Simulation summary

Crystal  Space group  Theory  Result
Fr2K5O2Br3  I4/mmm  r²SCAN+rVV10  per-atom electron population of the occupied K(3p) states 6.0; occupied K 3p band center relative to the valence band maximum -13.85 eV; per-atom electron population of the occupied O(2p) states 5.4; occupied O 2p band center relative to the valence band maximum -0.40 eV; per-atom electron population of the occupied Br(4p) states 5.7; occupied Br 4p band center relative to the valence band maximum -3.79 eV
Co1 Ir3  I4/mmm  r2SCAN meta-GGA  ⟨ε2^inter⟩ (800–2500 nm) 64
Cu2 Ta1 Zn1  P4/mmm  r2SCAN meta-GGA  Fermi-level density of states 0.62 per eV per atom
stillwellite-type NdSiBO5  P3_1  r2SCAN meta-GGA  density of states effective mass for electrons 1.8 mₑ; effective density of states at the conduction band edge at 300 K 6e+19 cm⁻³; energy difference between the first and second conduction bands 0.01 eV; effective mass of a hole (m*h) 2.6 mₑ; DOS effective mass m*_DOS (holes) 8.8 mₑ; valence-band effective DOS at 300 K 6.6e+20 cm⁻³